Formula  Symmetry  System  Functional  Remark  Reciprocal of the direction-averaged inverse hole effective mass [m_0]
orthorhombic PbAg2GeO4  I222  -  vdW-DF-C09  -  0.861
rhombohedral In4Ga2AlP7  R3m  -  r2SCAN  -  0.229
KNaTlPO4  I-4  -  WC  doubtful  1.260
K2GeClBr5  I4mm  -  PBEsol  doubtful  0.995
monoclinic Sc3InGa2Al4Sb10  C2  -  r2SCAN  -  0.653
Rh2O3(II)-type In2O3  -  -  PBEsol  doubtful  2.018
CaN6  Fddd  -3.6% biaxial strain in the (100) plane, other dimensions held  r2SCAN  doubtful  2.764
cubic Pb2HfZrO6  Fm-3m  -  rSCAN  doubtful  0.772
monoclinic Li2CdSiS3Te  Cm  -  PBEsol+D3(BJ)  -  0.969
tetragonal BaC4O4  I41/amd  -  MS0  doubtful  3.007
trigonal In3Al3P2As4  P3m1  (0001)-plane biaxial strain: -1.5%  PBEsol+D3(BJ)  -  0.174
orthorhombic BaAgLiSe2  Cmme  -  HSE06  doubtful  0.699